| Compound | Symmetry | Method | Bulk modulus [GPa] |
|---|---|---|---|
| CaCu3MnTc3O12 | No. 148 | r²SCAN+U+rVV10 | 222 |
| Ga4AlAs5 | No. 119 | r2SCAN | 73 |
| Co3In4Ga3 | No. 229 | r2SCAN | 88 |
| NiFeHTeO6 | No. 4 | r²SCAN+U | 156 |